Compound	Symmetry	Method	Remark	Energy relative to the composition-weighted average of BeAl2Te4 and BeAl2Se4 in their I-4 forms [meV atom⁻¹]
Al2BeSe2Te2	#1	r2SCANh	doubtful: it includes the strain energy of another functional's geometry	19.33